compound  case  theory  remark  result
amorphous SiO2 with 4.1 OH per nm², carrying the product of O-H* + Ru(EtCp)(dmpd) → O-Ru(EtCp)* + Hdmpd  reaction Ru(EtCp)* + H2 → RuH(EtCp)* + H* (with that H on an atom that held the fragment), 1.45 nm² cell  optB88-vdW//r²SCAN+rVV10  not checked against measurements; one patch of a glass that a learned potential made; the precursor's own reaction is doubtful; the reference surface isn't in its lowest form; the reference surface relaxed to a lower form; the slab has a lower form  activation barrier relative to the adsorbed state 0.92 eV; ETS relative to the separated reactants 0.57 eV
otherwise clean Si(001)-2×1  reaction Si2H5* → SiH2* + SiH3* (decomposition of an adsorbed fragment; the group's SiH3 moves to a surface Si atom that is three or more bonds from its site, and its Si atom bonds to a surface Si atom that is two bonds from its site) at the two atoms of one dimer (Si-Si2H5 and Si-H), 2.36 nm² cell  rev-vdW-DF2//r²SCAN+rVV10  r2SCAN+rVV10 missed its lab check on barriers; a state with two lone dangling bonds may have a lower, spin-polarized form; other bonds change too  reaction barrier 1.42 eV; activation energy of the reverse reaction 1.82 eV